orthorhombic Pb<sub>5</sub>Ge<sub>2</sub>Si<sub>3</sub> (space group #44) / DFT-LDA / electronic DOS in a window of about ±0.2 eV centered on the Fermi energy 0.390 states/eV per atom
orthorhombic TiIr<sub>2</sub> (space group #65) / DFT (PBEsol) / electronic DOS in a window of about ±0.2 eV centered on the Fermi energy 0.593 states/eV per atom / modulus of rigidity (Hill average) 148.4 GPa / polycrystalline Young's modulus (Hill) 381.1 GPa / Drude ħω_p (rms average over x, y and z) 5.122 eV / direction-averaged ρλ 9.993 10⁻¹⁶ Ω m² / Poisson's ratio from the Hill-averaged bulk and shear moduli 0.283
Ni4Au (space group R-3m) / DFT-LDA / electronic DOS in a window of about ±0.2 eV centered on the Fermi energy 1.653 states/eV per atom / spin polarization near the Fermi level -75.85 % / highest spin moment of any atom 0.629 μB
cubic Y<sub>6</sub>SnSiC<sub>2</sub> (space group #225) / WC / electronic DOS in a window of about ±0.2 eV centered on the Fermi energy 0.404 states/eV per atom
TiPdGe (space group P-6m2) / HSE06 hybrid DFT / electronic DOS in a window of about ±0.2 eV centered on the Fermi energy 0.318 states/eV per atom / Fermi velocity averaged over the Fermi surface 4.296 10⁵ m/s
hexagonal SrHgSn (space group #186), [0001] axis strained uniaxially by +2% / HSE06 hybrid DFT / electronic DOS in a window of about ±0.2 eV centered on the Fermi energy 0.097 states/eV per atom / strain energy 0.765 meV/atom / uniaxial normal stress (compression negative) 0.353 GPa
NiPd3In2 (space group P-3m1), on the lattice of NiCu3In2 / AM05 / electronic DOS in a window of about ±0.2 eV centered on the Fermi energy 0.372 states/eV per atom
tetragonal RuPt<sub>2</sub>Zn (space group #123) / DFT (PBEsol) / electronic DOS in a window of about ±0.2 eV centered on the Fermi energy 0.922 states/eV per atom / Fermi velocity averaged over the Fermi surface 3.720 10⁵ m/s / modulus of rigidity (Hill average) 85.07 GPa / polycrystalline Young's modulus (Hill) 229.4 GPa / C11 312.7 GPa / C12 246.4 GPa
tetragonal VB (space group #141) / r2SCAN meta-GGA / electronic DOS in a window of about ±0.2 eV centered on the Fermi energy 0.325 states/eV per atom / total energy with respect to the Cmcm structure 10.61 meV/atom
cubic Mg<sub>2</sub>Sc<sub>6</sub>C (space group #225), in the Mg<sub>2</sub>Sc<sub>6</sub>O lattice / r2SCAN meta-GGA / electronic DOS in a window of about ±0.2 eV centered on the Fermi energy 1.005 states/eV per atom
orthorhombic HfZr<sub>3</sub>C<sub>2</sub>N<sub>2</sub> (space group #47) / MS1 / electronic DOS in a window of about ±0.2 eV centered on the Fermi energy 0.229 states/eV per atom
rhombohedral Al<sub>3</sub>C (space group #166) / DFT (PBEsol) / electronic DOS in a window of about ±0.2 eV centered on the Fermi energy 0.240 states/eV per atom / Fermi velocity averaged over the Fermi surface 8.778 10⁵ m/s / Drude ħω_p (rms average over x, y and z) 6.682 eV / Drude plasma frequency for light polarized in the basal plane 7.237 eV / intraband plasma frequency ω<sub>p</sub> (E ∥ c) 5.404 eV / direction-averaged ρλ 11.39 10⁻¹⁶ Ω m²
NiPd2Zn (space group Fm-3m), on the lattice of NiAu2Zn / WC / electronic DOS in a window of about ±0.2 eV centered on the Fermi energy 1.203 states/eV per atom / Fermi velocity averaged over the Fermi surface 1.715 10⁵ m/s / spin polarization near the Fermi level -70.72 % / highest spin moment of any atom 0.570 μB
Ti2SnC (space group R3m), on the lattice of Ti2GaC / DFT (PBEsol) / electronic DOS in a window of about ±0.2 eV centered on the Fermi energy 0.401 states/eV per atom / Fermi velocity averaged over the Fermi surface 4.745 10⁵ m/s
Hf<sub>2</sub>BSe MAX phase, in the Hf<sub>2</sub>CSe lattice / r2SCAN meta-GGA / electronic DOS in a window of about ±0.2 eV centered on the Fermi energy 0.371 states/eV per atom
orthorhombic Ti<sub>5</sub>W (space group #65) / DFT (PBEsol) / electronic DOS in a window of about ±0.2 eV centered on the Fermi energy 1.539 states/eV per atom
tetragonal AuCd<sub>4</sub> (space group #139) / HISS (remark: doubtful: this method may have relaxed the cell to another structure than the given one) / electronic DOS in a window of about ±0.2 eV centered on the Fermi energy 0.248 states/eV per atom
orthorhombic Y<sub>2</sub>Ni<sub>2</sub>Sn (space group #71) / DFT (PBEsol) / electronic DOS in a window of about ±0.2 eV centered on the Fermi energy 0.739 states/eV per atom / Drude ħω_p (rms average over x, y and z) 3.658 eV / direction-averaged ρλ 15.03 10⁻¹⁶ Ω m²
WC-type MoP, [0001]–[11-20] shear strain: +1.5% / HSE06 hybrid DFT / electronic DOS in a window of about ±0.2 eV centered on the Fermi energy 0.288 states/eV per atom / Fermi velocity averaged over the Fermi surface 7.879 10⁵ m/s / strain energy 1.895 meV/atom / tangential stress 2.877 GPa
CoPSe (space group Pmn21) / PBEsol+SOC / electronic DOS in a window of about ±0.2 eV centered on the Fermi energy 0.113 states/eV per atom
BaCu4P2 (space group R-3m) / r2SCAN meta-GGA / electronic DOS in a window of about ±0.2 eV centered on the Fermi energy 0.235 states/eV per atom
trigonal CoNiCuAl<sub>2</sub> (space group #156), [0001]–[1-100] shear strain: +4.5% / vdW-DF-cx / electronic DOS in a window of about ±0.2 eV centered on the Fermi energy 0.572 states/eV per atom / strain energy 4.045 meV/atom / tangential stress 2.223 GPa
cubic ZrNbV<sub>4</sub> (space group #216), in the TaNbV<sub>4</sub> lattice / WC / electronic DOS in a window of about ±0.2 eV centered on the Fermi energy 1.556 states/eV per atom
rhombohedral Hf<sub>2</sub>CS (space group #160) / SCAN (remark: doubtful: the average over energy may be far from the value at the Fermi level itself, and can even change the other way) / electronic DOS in a window of about ±0.2 eV centered on the Fermi energy 0.099 states/eV per atom